Calculated properties

Compound & Case & Functional & Remark & ¹¹⁵In nuclear quadrupole coupling constant (C_Q) [MHz] \\
\hline
non-crystalline InGaZnO4 formed by cooling at 270 kelvin per picosecond & In atom (bonded to 6 O at 2.08 to 2.33 Å), undefected host, quenched structure no. 6 & LAK on r²SCAN geometries & such values missed their lab check, which had only other elements; a learned potential made the glass & 145 \\